With DFT-PBE, we obtain for hexagonal tungsten monocarbide (P6_3/mmc, no. 194) a DOS near E_F (about ±0.2 eV) of 0.279 states/eV per atom.
With revPBE, we obtain for rock-salt nickelous oxide (remark: not the ground state) a net magnetization of 0.9 μ_B/atom.
With DFT-PBEsol, we obtain for Ga substituting for Al in RuAl (P4/mmm) (under +3% of biaxial strain in the (001) plane, 6.25% Ga) a DOS near E_F (about ±0.4 eV) of 0.756 states/eV per atom.
With DFT-PBEsol, we obtain for a neutral Fe-site vacancy (V(Fe)) in monoclinic sodium ferrite (C2/m, no. 12) (32 atoms/cell) (remark: doubtful: the moment doesn't fit the electron count, so bands are partly filled on this k-mesh) a theoretical HOMO-LUMO gap of 0.000 eV.
Calculations on Sb substituting for Sn (site 5 of 5) in Si6GeSn5 (P3m1) (1 in 15) with DFT-PBE yield a lattice parameter a of 4.226 Å, a cell parameter along the c axis of 20.89 Å, a mean dopant-site bond length (CN = 4) of 2.715 Å and a volume change per atom of 0.518 %.
Calculations on the (100) surface of Si2CGe (Pmn21) (8.4 Å film) with DFT-PBE yield a specific surface energy of 0.6 J m-2.
Experimentally, Mg (P63/mmc) has a mean surface energy of 0.79 J/m². With DFT-PBE, we obtain for a rhombohedral elemental magnesium(10-11) slab (R-3m, no. 166) (d_slab = 11.0 Å) a specific surface energy of 0.6 J m-2.
Calculations on a neutral Si vacancy (next to 2 Hf, 6 Si and 2 Ti) in HfTiSi4 (Amm2) (under -2.4% of biaxial strain in the (010) plane (on the ordered crystal's own axes), 30-atom cell, from the pure elements) with DFT-PBE yield a defect formation enthalpy ΔH_f of 1.2 eV.
Calculations on a trigonal GaAl5N6(10-10) slab (P31m, no. 157) (d_slab = 14.1 Å) with WC yield an E_vac − E_VBM of 5.9 eV.
Calculations on a zircon-type scandium(III) phosphate(110) slab (d_slab = 4.7 Å) with DFT-PBE yield an E_vac − E_VBM of 7.8 eV.
When bulk SiC (3C, F-43m) is measured, the smallest direct gap is 6.0 eV (298 K). Calculations on a 3C-carborundum(110) slab (film thickness: 7.7 Å, termination: H) with HSE06@PBE yield a theoretical direct band gap of 3.147 eV.
In experiments on BaTiO3 (Pm-3m), a = 3.98 Å (E2_1 (perovskite type)) and the density is 6 g/cm³ (cubic perovskite). Calculations on cubic barium metatitanate (Pm-3m, no. 221) with DFT (LDA) yield a lattice parameter a of 3.939 Å, a theoretical density of 6.333 g cm⁻³, a ⟨d_NN⟩ of 2.133 Å and a mean bond length at the Ba site for 12-fold coordination of 2.786 Å.
Calculations on a rhombohedral ordered Cd0.5Zn0.5S(11-20) slab (R3m, no. 160) (d_slab = 5.9 Å) with DFT-PBEsol yield a CBM depth below vacuum of 3.9 eV.
With DFT-PBE, we obtain for Ag replacing Ni (Ag(Ni)) in tetragonal CoNiSi4 (P4/mmm, no. 123) (substitution level 1/4) a substitutional energy of 3.2 eV.
Calculations on monoclinic ordered InAs0.25P0.75 (Cm, no. 8) with PET-OMat-S (machine-learned potential) yield a heat of formation of -0.2 eV atom⁻¹.
Calculations on an orthorhombic ordered Ta0.25Nb0.75O2(010) slab (Cmmm, no. 65) (d_slab = 7.0 Å) with DFT-PBEsol yield a DOS near E_F (about ±0.2 eV) of 0.675 states/eV per atom.